Relaxed structures from a DFT study of Mg on Ga's site at the Ga core of the Lomer edge dislocation in GaP (F-43m)

They can include metastable forms and reference structures, such as a clean host or a free molecule. Learned potentials proposed many of the starting structures, and made any amorphous part.

The defect in the dipole's cell (Ga279MgP280, charge +1), relaxed in r2SCAN:
560
Lattice="19.1433 -19.3605 -1.9294 19.1434 19.3605 1.9258 0 0 15.4207" pbc="T T T"
Ga 19.167 -17.299 -0.001
P 17.364 -15.866 -0.002
P 21.183 -15.915 -0.002
Ga 19.656 -11.769 -0.002
Ga 23.489 -11.796 0
Ga 15.91 -11.672 -0.002
Ga 12.147 -11.511 -0.002
P 21.589 -10.384 -0.002
P 25.481 -10.439 0.003
P 10.206 -10.259 -0.001
P 14.077 -10.263 -0.002
P 17.819 -10.336 -0.002
Ga 8.275 -6.446 -0.002
Ga 12.141 -6.442 -0.002
Ga 15.888 -6.316 -0.002
Ga 19.602 -6.225 -0.003
Ga 23.452 -6.204 -0.003
Ga 27.379 -6.123 -0.003
Ga 31.321 -6.127 -0.004
P 10.206 -5.21 -0.003
P 6.463 -5.023 -0.003
P 13.959 -5.029 -0.004
P 17.667 -4.844 -0.005
P 21.471 -4.825 -0.003
P 25.356 -4.768 -0.003
P 33.345 -4.77 -0.003
P 29.351 -4.655 -0.003
Ga 8.424 -1.405 -0.009
Ga 12.047 -1.429 0.031
Ga 5.245 -0.799 -0.001
Ga 15.187 -0.814 0.01
Ga 1.449 -0.716 0
Ga 18.965 -0.712 -0.005
Ga 22.838 -0.668 -0.003
Ga 35.864 -0.67 -0.004
Ga 26.784 -0.575 -0.003
Ga 31.917 -0.576 -0.004
P 18.786 -18.644 1.926
Ga 17.584 -14.507 1.925
Ga 21.397 -14.547 1.926
P 23.405 -13.197 1.925
P 19.542 -13.137 1.925
P 15.836 -12.995 1.926
Ga 10.207 -8.974 1.926
Ga 14.075 -8.977 1.927
Ga 17.829 -8.999 1.925
Ga 21.601 -8.996 1.925
Ga 25.481 -9.013 1.929
Ga 29.351 -9.03 1.925
P 8.268 -7.716 1.931
P 12.144 -7.715 1.93
P 15.949 -7.629 1.925
P 19.693 -7.591 1.925
P 23.528 -7.605 1.926
P 27.418 -7.559 1.925
Ga 10.199 -3.958 1.914
Ga 13.889 -3.75 1.942
Ga 6.54 -3.737 1.937
Ga 17.492 -3.503 1.933
Ga 21.292 -3.451 1.924
Ga 25.226 -3.371 1.925
Ga 33.476 -3.373 1.924
Ga 29.35 -3.224 1.924
P 4.91 -2.126 1.938
P 15.525 -2.147 1.941
P 19.292 -2.064 1.924
P 23.148 -2.031 1.925
P 35.555 -2.031 1.924
P 27.154 -1.926 1.924
P 31.549 -1.927 1.924
Ga 3.889 2.026 1.936
Ga 16.533 2.019 1.926
Ga 20.391 2.061 1.924
Ga 24.175 2.118 1.925
Ga 34.527 2.119 1.924
Ga 27.701 2.574 1.924
Ga 31.001 2.574 1.924
P 10.207 3 1.926
P 5.996 3.34 1.927
P 14.429 3.338 1.921
P 18.377 3.445 1.924
P 22.194 3.494 1.925
P 25.758 3.771 1.924
P 32.944 3.771 1.924
P 29.351 4.12 1.924
Ga 8.254 7.444 1.936
Ga 12.141 7.41 1.916
Ga 16.069 7.564 1.928
Ga 19.901 7.591 1.925
Ga 23.646 7.687 1.925
Ga 27.41 7.849 1.924
P 10.206 8.887 1.927
P 14.062 8.902 1.925
P 17.968 8.979 1.929
P 21.738 9.026 1.925
P 25.478 9.096 1.925
Ga 23.677 13.049 1.924
Ga 16.104 13.15 1.926
Ga 19.959 13.137 1.925
P 18.087 14.534 1.925
P 21.898 14.522 1.924
P 8.472 -2.461 2
P 11.944 -2.502 2.024
Ga 12.599 1.803 1.967
Ga 7.892 1.875 1.968
Ga 19.169 -17.298 3.854
P 17.365 -15.866 3.853
P 21.183 -15.915 3.853
Ga 19.659 -11.771 3.852
Ga 23.495 -11.8 3.852
Ga 15.911 -11.673 3.854
Ga 12.146 -11.511 3.854
P 21.594 -10.387 3.851
P 25.49 -10.449 3.852
P 10.206 -10.258 3.854
P 14.078 -10.265 3.855
P 17.821 -10.338 3.852
Ga 8.285 -6.433 3.86
Ga 12.122 -6.428 3.857
Ga 15.888 -6.322 3.856
Ga 19.605 -6.229 3.854
Ga 23.451 -6.202 3.852
Ga 27.38 -6.123 3.852
Ga 31.322 -6.125 3.852
P 10.199 -5.179 3.868
P 6.459 -5.028 3.866
P 13.961 -5.042 3.869
P 17.67 -4.852 3.858
P 21.471 -4.824 3.852
P 25.357 -4.767 3.852
P 33.345 -4.769 3.852
P 29.352 -4.654 3.852
Ga 11.426 -1.155 3.913
Ga 9.009 -1.137 3.908
Ga 5.315 -0.779 3.867
Ga 15.118 -0.795 3.865
Ga 1.463 -0.711 3.857
Ga 18.955 -0.715 3.853
Ga 22.834 -0.668 3.852
Ga 35.868 -0.669 3.852
Ga 26.783 -0.575 3.852
Ga 31.918 -0.575 3.852
P 7.418 0.531 3.863
P 13.014 0.512 3.889
P 3.516 0.675 3.857
P 16.905 0.671 3.852
P 20.774 0.716 3.852
P 24.659 0.787 3.852
P 34.044 0.787 3.851
P 28.231 1.295 3.852
P 30.471 1.295 3.852
Ga 10.207 4.466 3.858
Ga 6.155 4.728 3.858
Ga 14.265 4.718 3.851
Ga 18.161 4.812 3.853
Ga 21.973 4.852 3.852
Ga 25.657 5.091 3.852
Ga 33.043 5.091 3.852
Ga 29.35 5.365 3.852
P 8.246 5.983 3.855
P 12.167 5.973 3.853
P 16.153 6.163 3.853
P 20.016 6.224 3.853
P 23.72 6.365 3.852
P 27.417 6.57 3.852
P 31.283 6.57 3.852
Ga 14.07 10.333 3.853
Ga 17.959 10.365 3.855
Ga 21.731 10.364 3.852
Ga 25.481 10.382 3.854
P 16.025 11.747 3.853
P 23.612 11.738 3.852
P 12.14 11.799 3.854
P 19.868 11.774 3.854
Ga 18.265 15.906 3.854
Ga 22.077 15.871 3.856
P 20.269 17.298 3.855
P 18.786 -18.644 5.78
Ga 17.583 -14.507 5.781
Ga 21.396 -14.547 5.78
P 23.404 -13.196 5.779
P 19.541 -13.137 5.78
P 15.836 -12.995 5.781
Ga 10.205 -8.971 5.782
Ga 14.071 -8.973 5.781
Ga 17.829 -9.001 5.78
Ga 21.603 -8.998 5.778
Ga 25.481 -9.013 5.776
Ga 29.351 -9.03 5.781
P 8.266 -7.716 5.785
P 12.14 -7.711 5.784
P 15.95 -7.632 5.782
P 19.695 -7.596 5.779
P 23.528 -7.605 5.777
P 27.418 -7.559 5.779
Ga 10.204 -3.885 5.79
Ga 6.571 -3.706 5.788
Ga 13.853 -3.717 5.787
Ga 17.482 -3.491 5.781
Ga 21.291 -3.451 5.78
Ga 25.225 -3.37 5.779
Ga 33.476 -3.373 5.78
Ga 29.35 -3.223 5.78
P 8.453 -2.427 5.79
P 11.966 -2.445 5.795
P 4.914 -2.122 5.786
P 15.512 -2.137 5.782
P 19.29 -2.064 5.78
P 23.147 -2.03 5.78
P 35.556 -2.031 5.779
P 27.153 -1.926 5.78
P 31.549 -1.927 5.779
Ga 12.56 1.846 5.796
Ga 7.868 1.854 5.796
Ga 3.887 2.024 5.786
Ga 16.532 2.017 5.783
Ga 20.39 2.061 5.781
Ga 24.174 2.119 5.78
Ga 34.527 2.119 5.779
Ga 27.701 2.574 5.78
Ga 31.001 2.575 5.78
P 10.206 2.995 5.786
P 5.992 3.34 5.783
P 14.428 3.337 5.783
P 18.376 3.444 5.78
P 22.193 3.494 5.78
P 25.758 3.771 5.78
P 32.944 3.771 5.779
P 29.351 4.121 5.78
Ga 8.268 7.426 5.784
Ga 12.145 7.417 5.785
Ga 16.065 7.557 5.781
Ga 19.901 7.591 5.78
Ga 23.645 7.686 5.78
Ga 27.41 7.85 5.78
P 10.208 8.886 5.782
P 14.065 8.904 5.782
P 17.965 8.975 5.781
P 21.738 9.027 5.78
P 25.477 9.095 5.781
Ga 23.677 13.048 5.781
Ga 19.96 13.139 5.782
Ga 16.103 13.15 5.781
P 18.086 14.534 5.782
P 21.898 14.522 5.784
Ga 19.167 -17.298 7.707
P 17.363 -15.866 7.708
P 21.18 -15.915 7.707
Ga 19.655 -11.769 7.707
Ga 23.488 -11.796 7.704
Ga 15.908 -11.671 7.708
Ga 12.146 -11.51 7.709
P 21.589 -10.384 7.706
P 25.48 -10.439 7.702
P 10.206 -10.258 7.71
P 14.076 -10.262 7.709
P 17.818 -10.336 7.708
Ga 8.286 -6.423 7.708
Ga 12.121 -6.418 7.708
Ga 15.881 -6.314 7.707
Ga 19.604 -6.227 7.705
Ga 23.452 -6.204 7.706
Ga 27.379 -6.123 7.707
Ga 31.322 -6.126 7.708
P 10.2 -5.176 7.706
P 6.461 -5.018 7.712
P 13.959 -5.033 7.707
P 17.669 -4.851 7.703
P 21.472 -4.825 7.707
P 25.357 -4.768 7.707
P 33.346 -4.77 7.707
P 29.351 -4.655 7.707
Ga 9.006 -1.171 7.712
Ga 11.429 -1.185 7.715
Ga 5.325 -0.775 7.711
Ga 15.108 -0.792 7.704
Ga 1.466 -0.71 7.71
Ga 18.952 -0.713 7.709
Ga 22.833 -0.668 7.707
Ga 35.869 -0.668 7.707
Ga 26.782 -0.575 7.707
Ga 31.919 -0.575 7.707
P 7.429 0.525 7.714
P 13.004 0.508 7.69
P 3.518 0.673 7.71
P 16.904 0.669 7.709
P 20.774 0.715 7.708
P 24.659 0.787 7.707
P 34.044 0.787 7.706
P 28.231 1.295 7.707
P 30.471 1.295 7.707
Ga 10.205 4.458 7.723
Ga 6.152 4.728 7.711
Ga 14.267 4.718 7.715
Ga 18.162 4.811 7.71
Ga 21.974 4.853 7.708
Ga 25.658 5.091 7.707
Ga 33.043 5.092 7.707
Ga 29.35 5.366 7.707
P 8.245 5.981 7.711
P 12.167 5.97 7.713
P 16.154 6.164 7.709
P 20.017 6.224 7.707
P 23.721 6.366 7.708
P 27.417 6.571 7.708
P 31.283 6.571 7.707
Ga 14.07 10.334 7.711
Ga 17.959 10.365 7.707
Ga 21.732 10.366 7.708
Ga 25.481 10.384 7.708
P 16.026 11.748 7.709
P 23.611 11.738 7.71
P 12.141 11.799 7.709
P 19.868 11.773 7.708
Ga 18.268 15.909 7.709
Ga 22.086 15.881 7.711
P 20.27 17.299 7.709
P 18.782 -18.645 9.635
Ga 17.579 -14.507 9.635
Ga 21.387 -14.546 9.633
P 23.39 -13.189 9.632
P 19.535 -13.135 9.635
P 15.833 -12.994 9.635
Ga 10.206 -8.969 9.636
Ga 14.071 -8.971 9.636
Ga 17.828 -8.998 9.636
Ga 21.601 -8.997 9.634
Ga 25.481 -9.014 9.633
Ga 29.348 -9.03 9.634
P 8.271 -7.709 9.636
P 12.141 -7.708 9.634
P 15.948 -7.628 9.635
P 19.692 -7.592 9.634
P 23.528 -7.606 9.634
P 27.416 -7.559 9.634
Ga 10.199 -3.891 9.626
Ga 6.574 -3.699 9.633
Ga 13.857 -3.717 9.627
Ga 17.486 -3.494 9.625
Ga 21.292 -3.45 9.634
Ga 25.226 -3.371 9.634
Ga 33.476 -3.373 9.634
Ga 29.35 -3.224 9.635
P 11.961 -2.462 9.621
P 8.458 -2.42 9.637
P 4.913 -2.12 9.635
P 15.525 -2.147 9.619
P 19.293 -2.064 9.635
P 23.149 -2.031 9.634
P 35.555 -2.031 9.634
P 27.154 -1.926 9.635
P 31.549 -1.927 9.634
Ga 12.617 1.793 9.632
Ga 7.874 1.864 9.63
Ga 3.884 2.024 9.635
Ga 16.538 2.017 9.639
Ga 20.392 2.061 9.636
Ga 24.176 2.119 9.635
Ga 34.526 2.119 9.634
Ga 27.701 2.574 9.635
Ga 31.001 2.575 9.634
P 10.203 2.989 9.646
P 5.987 3.339 9.636
P 14.44 3.338 9.64
P 18.381 3.445 9.636
P 22.196 3.493 9.635
P 25.759 3.771 9.635
P 32.943 3.772 9.634
P 29.351 4.121 9.635
Ga 8.253 7.443 9.627
Ga 12.142 7.409 9.647
Ga 16.069 7.564 9.634
Ga 19.902 7.591 9.635
Ga 23.647 7.688 9.636
Ga 27.41 7.851 9.635
P 10.206 8.886 9.636
P 14.063 8.902 9.637
P 17.969 8.979 9.633
P 21.739 9.027 9.635
P 25.479 9.097 9.636
Ga 19.961 13.14 9.636
Ga 23.684 13.056 9.636
Ga 16.105 13.15 9.637
P 18.087 14.534 9.636
P 21.898 14.524 9.636
Ga 9.035 -1.116 11.513
Ga 11.463 -1.14 11.493
Ga 15.115 -0.792 11.521
P 13.077 0.483 11.523
P 8.212 6.012 11.55
Ga 19.156 -17.299 11.562
P 17.356 -15.865 11.563
P 21.161 -15.911 11.563
Ga 19.655 -11.769 11.563
Ga 23.488 -11.797 11.563
Ga 15.909 -11.672 11.563
Ga 12.146 -11.51 11.564
P 21.589 -10.384 11.563
P 25.481 -10.442 11.563
P 10.206 -10.257 11.563
P 14.077 -10.263 11.562
P 17.818 -10.335 11.563
Ga 8.292 -6.425 11.564
Ga 12.125 -6.423 11.561
Ga 15.887 -6.316 11.562
Ga 19.602 -6.225 11.561
Ga 23.451 -6.204 11.562
Ga 27.379 -6.123 11.562
Ga 31.321 -6.127 11.562
P 10.206 -5.169 11.559
P 6.461 -5.028 11.551
P 13.961 -5.034 11.552
P 17.668 -4.845 11.559
P 21.472 -4.825 11.562
P 25.356 -4.768 11.562
P 33.345 -4.77 11.562
P 29.351 -4.655 11.562
Ga 5.32 -0.772 11.551
Ga 1.461 -0.71 11.562
Ga 18.953 -0.707 11.561
Ga 22.835 -0.668 11.562
Ga 35.866 -0.669 11.561
Ga 26.783 -0.575 11.562
Ga 31.918 -0.576 11.562
P 7.415 0.535 11.559
P 3.511 0.673 11.562
P 16.912 0.669 11.565
P 20.78 0.714 11.562
P 24.661 0.786 11.562
P 34.043 0.786 11.561
P 28.231 1.294 11.562
P 30.472 1.295 11.562
Ga 10.139 4.49 11.557
Ga 6.133 4.736 11.557
Ga 14.287 4.712 11.59
Ga 18.163 4.813 11.565
Ga 21.975 4.853 11.563
Ga 25.658 5.091 11.562
Ga 33.041 5.092 11.562
Ga 29.35 5.365 11.562
P 12.158 5.956 11.57
P 16.16 6.174 11.555
P 20.019 6.225 11.562
P 23.722 6.365 11.562
P 27.417 6.571 11.562
P 31.282 6.571 11.562
Ga 14.071 10.332 11.565
Ga 17.958 10.363 11.564
Ga 21.732 10.365 11.563
Ga 25.485 10.389 11.563
P 16.026 11.747 11.564
P 23.611 11.738 11.561
P 12.14 11.798 11.564
P 19.867 11.772 11.562
Ga 18.268 15.909 11.563
Ga 22.086 15.882 11.561
P 20.27 17.299 11.562
P 8.477 -2.46 13.406
P 11.956 -2.464 13.426
Ga 7.821 1.92 13.445
Mg 12.379 1.904 13.448
P 18.778 -18.643 13.491
Ga 17.58 -14.507 13.491
Ga 21.388 -14.546 13.491
P 23.392 -13.191 13.493
P 19.536 -13.135 13.491
P 15.833 -12.994 13.491
Ga 10.208 -8.973 13.492
Ga 14.075 -8.976 13.489
Ga 17.829 -8.998 13.491
Ga 21.601 -8.996 13.49
Ga 25.481 -9.014 13.491
Ga 29.348 -9.03 13.489
P 8.268 -7.717 13.487
P 12.144 -7.714 13.487
P 15.949 -7.627 13.491
P 19.692 -7.591 13.49
P 23.528 -7.606 13.49
P 27.416 -7.559 13.49
Ga 10.218 -3.938 13.511
Ga 6.545 -3.734 13.478
Ga 13.888 -3.736 13.477
Ga 17.482 -3.49 13.485
Ga 21.291 -3.45 13.489
Ga 25.225 -3.371 13.49
Ga 33.476 -3.374 13.489
Ga 29.35 -3.224 13.49
P 4.914 -2.124 13.479
P 15.518 -2.128 13.473
P 19.292 -2.063 13.488
P 23.148 -2.031 13.49
P 35.555 -2.031 13.489
P 27.154 -1.927 13.49
P 31.549 -1.927 13.489
Ga 3.86 2.031 13.482
Ga 16.522 2.047 13.478
Ga 20.398 2.063 13.488
Ga 24.179 2.119 13.49
Ga 34.522 2.119 13.489
Ga 27.702 2.574 13.49
Ga 31 2.574 13.49
P 10.005 3.068 13.487
P 14.462 3.341 13.492
P 5.934 3.354 13.491
P 18.392 3.441 13.489
P 22.202 3.494 13.49
P 25.761 3.771 13.49
P 32.941 3.772 13.49
P 29.351 4.121 13.49
Ga 8.256 7.439 13.49
Ga 12.138 7.409 13.489
Ga 16.065 7.555 13.491
Ga 19.901 7.59 13.491
Ga 23.645 7.687 13.49
Ga 27.41 7.85 13.49
P 10.204 8.887 13.492
P 14.062 8.9 13.492
P 17.965 8.975 13.491
P 21.738 9.027 13.49
P 25.478 9.095 13.489
Ga 23.678 13.049 13.489
Ga 19.959 13.138 13.49
Ga 16.104 13.15 13.491
P 18.087 14.534 13.49
P 21.898 14.521 13.487
P 13.102 0.54 15.449
P 7.392 0.598 15.414
P 3.492 0.689 15.42
P 16.93 0.687 15.41
P 20.783 0.716 15.417
P 24.662 0.787 15.418
P 34.042 0.787 15.417
P 28.232 1.294 15.417
P 30.471 1.295 15.417
Ga 10.138 4.49 15.415
Ga 6.137 4.736 15.422
Ga 14.283 4.715 15.39
Ga 18.161 4.812 15.413
Ga 21.974 4.852 15.417
Ga 25.658 5.091 15.417
Ga 33.041 5.091 15.417
Ga 29.35 5.366 15.417
P 8.213 6.012 15.433
P 12.155 5.958 15.412
P 16.158 6.174 15.429
P 20.017 6.224 15.418
P 23.722 6.365 15.418
P 27.417 6.571 15.417
P 31.282 6.571 15.417
Ga 14.07 10.332 15.418
Ga 17.957 10.363 15.419
Ga 21.73 10.364 15.418
Ga 25.481 10.382 15.416
P 16.025 11.747 15.419
P 23.611 11.737 15.417
P 12.14 11.798 15.419
P 19.867 11.772 15.418
Ga 18.266 15.906 15.418
Ga 22.08 15.873 15.414
P 20.27 17.299 15.416
